Calculated properties

Compound & Symmetry & Case & Theory & Remark & Result & experiment \\
\hline
Nd2Al3Si & P6/mmm & - & DFT (r2SCAN) & - & ρ_calc 4.80 g/cc; E_compound − E_competing phases 13 meV per atom; total DOS at the Fermi energy 0.32 per eV per atom & - \\
O4Pb3 & Pbam, orthorhombic & - & DFT (r2SCAN) & - & ρ_calc 9.55 g/cc; E_compound − E_competing phases 35 meV per atom; energy of cohesion 3.96 eV/atom & O4Pb3 (P42/mbc): density 9.1 g/cm³ (298 K); O4Pb3 (tetragonal, P42/mbc): cohesive energy 3.3927 eV per atom (0 K) \\
Ta2MoRe & Fm-3m & - & DFT (r2SCAN) & - & modulus of rigidity 123 GPa; Young's modulus (Y) 321 GPa & - \\
Ba2Se4Si & P2_1/m, monoclinic & - & diffusion Monte Carlo on cohesion (with LDA's fixed nodes) & - & atomisation energy per atom calculated with diffusion QMC 4.41 eV/atom & - \\
paraelectric LiNbO3 & - & - & DFT (r2SCAN) & - & ρ_calc 4.62 g/cc; E_compound − E_competing phases 32 meV per atom; energy of cohesion 6.07 eV/atom & LiNbO3 (R3c): density 4.7 g/cm³ (single crystal, Li-deficient) \\
AsCs3S4 & I-43m, cubic & - & hybrid DFT (HSE06) & - & calculated band gap Eg 3.43 eV & - \\
AsTa & I4_1md, tetragonal & - & r²SCAN+DMFT at 600 K with a fixed double counting, paramagnetic & - & Eg (DMFT, paramagnetic) 0.0 eV; largest equal-time local moment ⟨m_z²⟩^(1/2) from dynamical mean-field theory (DMFT) 1.65 μB; largest long-lived local moment along one axis in paramagnetic DMFT 0.05 μB & - \\
olivine LiNiO4P & - & (010) facet & r²SCAN+U & may be polar & specific surface energy 1.29 J/m² & - \\
Ca2F6Mn & P-3m1, trigonal & (01-12) facet & DFT (r2SCAN) & - & specific surface energy 0.55 J/m² & - \\
NSbTi3 & Cmcm, orthorhombic & (130) facet & DFT (r2SCAN) & - & electron work function 3.90 eV & - \\
MoRu3 & P-6m2, hexagonal & - & PBEsol+DMFT at 600 K with a fixed double counting, paramagnetic & - & Eg (DMFT, paramagnetic) 0.0 eV; correlation-induced mass enhancement calculated with DMFT 1.14; DMFT electronic specific heat coefficient per formula unit 11.2 mJ/(mol K²); instantaneous local moment (DFT+DMFT) 1.764 μB; long-time local moment from DMFT 0.10 μB & - \\
Ag2F4Ni & Pbam, orthorhombic & - & hybrid DFT (HSE06) & - & calculated smallest direct gap 2.85 eV & - \\